PBEsol run on GaAlSc6Y2N10 in P1, No. 1 finished: mixing energy relative to YSc3AlN5 and YSc3GaN5 in the Cm structure = 0.554 meV atom⁻¹